DFT results

[PET-OMAD-S (machine-learned potential)] K2Ga3 (space group I4/mmm), neutral Ga vacancy (5-fold site), 30-atom cell, K-rich: E_form = 0.67 eV